DFT results

orthorhombic MoW3O12 (Amm2, #38), -3% uniaxial deformation along [100]
functional: HSE06@PBE
calculated E_gap: 1.96 eV

trigonal ZnPbS2 (P3m1, #156)
functional: GGA-PBEsol
calculated E_gap: 0.65 eV

orthorhombic HZO (HfZrO4) (Cmmm, #65), ε_biax = +1% in the (001) plane
functional: HSE
calculated E_gap: 5.13 eV

trigonal GeSi3 (P3, #143)
functional: HSE06@PBE
calculated E_gap: 0.93 eV

TaNbC2 (P-6m2)
functional: GGA-PBE
calculated E_gap: 0.00 eV

ZrPt3Se8 (C2/m), +3% uniaxial strain along [001]
functional: GGA-PBE
calculated E_gap: 0.00 eV

wurtzite cadmium oxide, ε_biax = +2% in the (0001) plane
functional: PBE0
calculated E_gap: 1.82 eV
experiment: unstrained CdO (Fm-3m): optical gap = 2.5 eV (direct)

Bi2Te3-type indium(III) telluride
functional: r2SCAN+D3(BJ)-ATM
calculated E_gap: 0.00 eV
experiment: In2Te3 (α, F-43m): band gap = 1.1 eV (298 K)

orthorhombic lead zirconate (PbZrO3) (Amm2, #38), ε_biax = +3% in the (100) plane
functional: HSE06@PBE
calculated E_gap: 3.67 eV

trigonal Se (P3221)
functional: rVV10
calculated E_gap: 0.55 eV
experiment: band gap = 1.8 eV (0 K)

rhombohedral TiFe2CaO6 (R3, #146)
functional: TPSS
calculated E_gap: 0.86 eV

B1 potassium fluoride, ε_biax = +2.4% in the (001) plane
functional: DFT-LDA
calculated E_gap: 6.11 eV
experiment: unstrained KF (rocksalt, Fm-3m): band gap = 10.7 eV

HfGeO4 (I41/a), +0.75% uniaxial strain along [110]
functional: HSE06@PBE
calculated E_gap: 5.90 eV

AgCuN (P63/mmc), started as P63/mmc
functional: PW91
calculated E_gap: 0.00 eV

rhombohedral SnGe2N4 (R3m, #160), strained +2.4% in shear between [1-100] and [11-20]
functional: GGA-PBEsol
calculated E_gap: 0.95 eV

YSc2InN4 (P2/m), +3.6% biaxial strain in the (001) plane
functional: HSE
calculated E_gap: 1.76 eV